Computed values

Task: estimate the HSE06 hybrid DFT result for a substitutional Gd dopant (Gd$_{Si}$) in diamond cubic silicon (Fd-3m) (remark: not converged with the cell's size; a charge may not be stable; unreliable, as a larger cell changes the relaxation energy greatly; not checked against measurements).
Answer: mean phonon energy (hole capture at charge -1) 25 meV

Q: What does HSE06 hybrid DFT give for a Fe atom occupying a B lattice site (Fe$_{B}$) in zincblende boron phosphide (F-43m) (remark: unreliable, as a larger cell changes the relaxation energy greatly; this method missed its lab check on levels)?
A: The mean phonon energy (electron capture at charge +1) is 47 meV.

Q: What does r²SCAN with HSE06 band edges give for Pt on Ge's site in zinc-blende GeSi (F-43m) (remark: unreliable, as a larger cell changes the relaxation energy greatly)?
A: The mean phonon energy (hole capture at charge -1) is 34 meV.